Compound  System  Functional  Remark  Result
amorphous In-Zn oxide (In:Zn = 2:1)  In atom (bonded to 6 O at 2.10 to 2.64 Å), defect-free, quenched sample 4  DFT (r2SCAN)  such values missed their lab check, which had only other elements; a learned potential made the glass  quadrupole coupling constant C_Q of ¹¹⁵In 136 MHz; η (EFG) 0.88
a-InGaO (In:Ga = 2:1)  In atom (bonded to 5 O; to 6 O without the defect; 2.45 Å from the defect) at an O vacancy holding one H (charge +1; as H on metal; the missing O was bonded to 2 In and 1 Ga; nearest metals In at 1.9 Å, Ga at 2.0 Å, In at 2.5 Å, In at 3.4 Å and In at 3.4 Å)  HSE06 on r²SCAN geometries  such values missed their lab check, which had only other elements; a learned potential made the glass  quadrupole coupling constant C_Q of ¹¹⁵In 309 MHz